DFT results

[ωB97M-V//ωB97X-D3(BJ)] gaseous SiHFClBr, name: bromochlorofluorosilane: Br 4p character of the orbital vacated on vertical ionization = 84 %, Cl 3p character of the orbital vacated on vertical ionization = 13 %, RMS radius of the orbital vacated by vertical ionization = 1.7 Å
[PBE0-D3(BJ)] gas-phase reaction Pt(PF3)2 → Pt(PF3) + PF3: interatomic distance from platinum to the phosphorus atom of the leaving ligand in the reactant = 2.188 Å, total Wiberg-Mayer bond order to the leaving ligand = 0.71, relaxed force constant of the dissociating bond = 219 N/m, Σq_Bader over the atoms of the leaving ligand, reactant state = 0.16 e, vertical electronic dissociation energy (unrelaxed fragments) = 217 kJ mol⁻¹